Computed values

* Hf2PtGe2 [C2/m]: r2SCAN meta-GGA permittivity at 633 nm (ε1) 7.3, permittivity at 633 nm (ε2) 20
* LaAgZnIn [F-43m]: r2SCAN meta-GGA electrons per atom (filled shells, Zn 3d) 9.9, band centre from the Fermi level (filled shells, Zn 3d) -7.65 eV, electrons per atom (filled shells, In 5s) 1.3, band centre from the Fermi level (filled shells, In 5s) -5.85 eV, electrons per atom (filled shells, In 5p) 2.6, band centre from the Fermi level (filled shells, In 5p) -2.39 eV
* Rb2NaGeBr5 [Cmc21]: r²SCAN + spin-orbit coupling valence spin splitting 3 meV, valence spin splitting coefficient α 0.13 eV Å, conduction spin splitting 110 meV
* Ti6Ga2C [P-62m]: r2SCAN meta-GGA net magnetic moment 0.00 μB per atom
* Sr2CdO2I2 [P21/c]: r²SCAN+rVV10 volume 25.0 Å³ per atom
* CsCl-type LuPd [Pm-3m]: r2SCAN meta-GGA reflectance (450 nm) 32 %, reflectance (550 nm) 55 %, reflectance (633 nm) 75 %, reflectance (650 nm) 76 %
* NiGeS3 [C2/m]: r²SCAN+rVV10 distance to the next valence band 0.13 eV
* MnNi14Ga [Amm2]: r2SCAN meta-GGA site moments (Mn) 3.48 μB, site moments (Ga) -0.04 μB
* Nb5N6 [P63/mcm]: r2SCAN meta-GGA interband ε2 (3 eV) 11, interband ε2 (5 eV) 10
* C16H22N2 [P-1]: r²SCAN+rVV10 shifted to the HSE06 gap onset of direct absorption at 1 per μm 4.25 eV, theoretical onset above band gap 0.10 eV, onset of direct absorption at 10 per μm 4.28 eV, direct absorption at 589 nm 0.00 per μm, efficiency of an ideal solar cell 0.5 μm thick by direct absorption 0.0 %
* PbBiF5 [P1]: r2SCAN meta-GGA mean Bader basin volume (Pb) 20.2 Å³, mean Bader basin volume (Bi) 16.7 Å³, mean Bader basin volume (F) 13.4 Å³
* V4O7 [P-1]: r²SCAN+U mean Bader charge (V) 2.09 e, mean Bader charge (O) -1.19 e
* K2Fe(AsO4)2 [P-3]: r²SCAN+U shifted to the HSE06 gap theoretical onset above band gap 0.01 eV, onset of direct absorption at 10 per μm 1.94 eV, efficiency of an ideal solar cell 0.5 μm thick by direct absorption 23.3 %
* Rb2SrI2Cl2 [I4/mmm]: r²SCAN+rVV10 nearest neighbours (Sr–Cl) 2.78 Å, nearest neighbours (Sr–I) 3.22 Å, nearest neighbours (Rb–I) 3.61 Å
* TiNiPt6 [P4/mmm]: r²SCAN + spin-orbit coupling orbital moments (spins along c, Ni) 0.060 μB, orbital moments (spins along a, Ni) 0.060 μB
* Sr2(HF)2(HF2)2(PF6)F [P4122]: r2SCAN meta-GGA mean electron effective mass 0.60 electron masses